{"formula": "low-density a-InGaZnO4 (ρ = 5.53 g/cm³)", "case": "Ga atom (neighbours O at 1.84, 1.85, 1.85 and 1.86 Å; nearest metal Zn at 3.11 Å; 4.58 Å from the defect) at an O vacancy (charge +1; the missing O was bonded to 2 In, 1 Ga and 1 Zn; nearest metals Ga at 1.7 Å, Zn at 2.0 Å, In at 2.5 Å, In at 2.9 Å and Ga at 3.2 Å)", "xc": "HSE06 on r²SCAN geometries", "remark": "a learned potential made the glass; this form is never the stable one in HSE06", "s-channel spin population in the atom's projector augmented-wave sphere [electrons]": 0.006, "on-site p spin magnetisation within the PAW radius [electrons]": 0.007, "nd↑ − nd↓ in the atom's PAW sphere [electrons]": 0.001}
{"formula": "amorphous In-Ga-Zn oxide (In:Ga:Zn = 1:3:2)", "case": "Ga atom (neighbours O at 1.85, 1.87, 1.92, 2.01 and 2.07 Å; nearest metal Ga at 2.80 Å; 5.24 Å from the defect) at an O vacancy (charge +1; the missing O was bonded to 2 In, 1 Ga and 1 Zn; nearest metals In at 2.0 Å, In at 2.0 Å, Ga at 2.2 Å, Zn at 2.5 Å and Zn at 3.6 Å)", "xc": "HSE06 on r²SCAN geometries", "remark": "a learned potential made the glass; this form is never the stable one in HSE06", "s-channel spin population in the atom's projector augmented-wave sphere [electrons]": 0.002, "on-site p spin magnetisation within the PAW radius [electrons]": 0.002, "nd↑ − nd↓ in the atom's PAW sphere [electrons]": 0.001}
{"formula": "amorphous Ga-Zn oxide (Ga:Zn = 1:1)", "case": "Ga atom (neighbours O at 1.85, 1.86 and 1.87 Å; H at 1.70 Å; nearest metal Ga at 3.06 Å; 1.7 Å from the defect) at an O vacancy holding one H (charge 0; as H on metal; the missing O was bonded to 2 Ga and 1 Zn; nearest metals Ga at 1.8 Å, Ga at 2.0 Å, Zn at 2.4 Å, Ga at 3.6 Å and Ga at 3.7 Å)", "xc": "r2SCAN", "remark": "a learned potential made the glass; this form is never the stable one in HSE06", "s-channel spin population in the atom's projector augmented-wave sphere [electrons]": 0.020, "on-site p spin magnetisation within the PAW radius [electrons]": 0.027, "nd↑ − nd↓ in the atom's PAW sphere [electrons]": 0.004}